DFT results

| crystal | case | method | remark | thermochemical threshold Eth(0 K) [eV] |
|---|---|---|---|---|
| gas-phase ion-pair formation e⁻ + W(CO)4(CNMe) → W(CO)4⁺ + CNMe⁻ (as loosely held pieces) + e⁻ | CNMe: methyl isocyanide | r2SCAN-D4//ωB97X-D3(BJ) | not checked against measurements | 10.74 |
| loss of Cl⁻ from VOCl3 on gas-phase electron attachment to leave neutral VOCl2 | - | B2GP-PLYP-D3(BJ)//ωB97X-D3(BJ) | not checked against measurements | 0.31 |